* wurtzite-derived zinc titanium nitride, (0 1 0) surface, ZnTiN2-terminated, with ZnTiN2, pattern: 2 of 2 that end so beneath, from the bulk band edges: r²SCAN IP 4.79 eV
* Zn3BeS4 (I-42m), S vacancy: r2SCAN with HSE06 band edges (remark: further charges may be stable) ε(2+/0) − Ev 1.54 eV, Ec − ε(2+/0) 2.46 eV, ε(0/2-) − Ev 3.38 eV, Ec − ε(0/2-) 0.62 eV
* intermetallic Sr3In11 (Immm, no. 71), (0 1 1) surface, In-terminated, with In and Sr beneath: r²SCAN workfunction 4.01 eV
* beta-strontium aluminate (P6_3, no. 173), Si atom occupying an Al lattice site (Si_Al), multiplicity 6, Wyckoff letter c, fractional position 0.02, 0.34, 0.7: DD-RSH-CAM ε(+/-) − Ev 7.59 eV, Ec − ε(+/-) 0.60 eV
* strontium cobalt niobium oxide (Sr3CoNb2O9) (C2/m, no. 12), (2 0 1) surface, terminated by Sr2O2 (out of Sr3O3), with CoNb2O6 beneath and, on the other side, terminated by SrO (out of Sr3O3), with CoNb2O6 beneath: r2SCAN+U γ_avg 1.08 J/m2, isotropic part of the mean tensile surface stress 1.0 N/m
* Ge2SiO6 (C2/c), Al on Ge's site: r2SCAN with HSE06 band edges (remark: further charges may be stable) ε(0/-) − Ev 2.40 eV, Ec − ε(0/-) 3.51 eV
* intermetallic Co3Pt5 (P4/mmm, no. 123), neutral missing Pt atom (v_Pt), Wyckoff site 2g, x = 0, y = 0, z = 0.26, platinum-rich environment: r²SCAN defect formation energy 1.68 eV
* CuPO3F (copper monofluorophosphate) (P-1, no. 2): r²SCAN distance to the convex hull 0.0 meV/atom, E_coh 4.75 eV atom⁻¹, D_calc 3.38 g cm⁻³
* 4H-Ge (P63/mmc), As on Ge's site, site 4f at 1/3 2/3 0.16: HSE06 ε(+/0) − Ev 0.57 eV, Ec − ε(+/0) 0.00 eV; vs measured: Ge (Fd-3m): defect level below the conduction band = 0.013 eV (for As, shallow donor); Ge (diamond, Fd-3m): defect level below the conduction band = 0.013 eV (for As, donor)
* zirconium gallium oxide (Zr3GaO) (Cmcm, no. 63), (1 3 0) surface, Ga-terminated, with Zr beneath: r²SCAN mean tensile surface stress (τ11 + τ22)/2 2.1 N/m
* kyawthuite (bismuth antimonate), Si atom occupying a Sb lattice site (Si_Sb): r2SCAN with HSE06 band edges no. of unpaired electrons for defect charge +2 1, no. of unpaired electrons for defect charge +1 0.00, no. of unpaired electrons for defect charge 0 1, no. of unpaired electrons for defect charge -1 0.00
* intermetallic MnNi4Ga3 (R-3m, no. 166), (01-18) surface, MnNi4Ga3-terminated, with MnNi4Ga3 beneath: r²SCAN mean tensile surface stress (τ11 + τ22)/2 3.4 N/m
* Ge3Si (P-4m2, no. 115), (0 0 1) surface, Ge-terminated, with Si beneath, from the bulk band edges: HSE06 IP 4.87 eV
* zirconium iron silicide (Zr3Fe2Si3) (Cmcm, no. 63), (0 2 1) surface, ZrFe-terminated, with Si beneath: r²SCAN mean tensile surface stress (τ11 + τ22)/2 1.5 N/m
* Rb2CuTaSe4 (Fddd), Co on Ta's site: r2SCAN+rVV10 with HSE06 band edges (remark: further charges may be stable) ε(+/0) − Ev 0.22 eV, Ec − ε(+/0) 2.69 eV, ε(0/-) − Ev 1.31 eV, Ec − ε(0/-) 1.60 eV, ε(-/2-) − Ev 2.31 eV, Ec − ε(-/2-) 0.60 eV
* hexagonal lanthanum hydroxide (P6_3/m, no. 176), (10-11) surface, terminated by half a plane of H, with O, half a plane of H and O beneath, from the bulk band edges: HSE06 electron affinity (EA) 0.74 eV